Computed values

Compound & Space group & System & Method & Result \\
\hline
copper magnesium tin sulfide & Pmn21 & temperature: 300, bands: hse06, carriers: holes, doping: 19 & AMSET (r2SCAN's bands fitted to HSE06's, with spin-orbit coupling) & mobility of holes at 300 K by AMSET 35.7 cm²/(V s); mobility of holes at 300 K by AMSET along the second-best axis 22 cm²/(V s); share of polar phonons in the pure crystal's scattering of holes at 300 K 89 %; rate at which polar phonons scatter holes in the pure crystal at 300 K 37.4 per ps; mobility with 10¹⁹ holes per cm³ at 300 K by AMSET 23 cm²/(V s); conductivity with 10¹⁹ holes per cm³ at 300 K by AMSET 37 S/cm \\
AgMg2InS4 & Cm & - & AMSET (r2SCAN's bands fitted to HSE06's, with spin-orbit coupling) & mobility of holes at 300 K by AMSET 9.3 cm²/(V s); peak power factor with holes at 300 K by AMSET 11.4 μW/(cm K²); Seebeck coefficient with 10¹⁹ holes per cm³ at 300 K by AMSET 404 μV/K; conductivity with 10¹⁹ holes per cm³ at 300 K by AMSET 16 S/cm; peak figure of merit with holes at 300 K for an assumed lattice 0.28; mobility of holes at 300 K by AMSET along the second-best axis 3 cm²/(V s) \\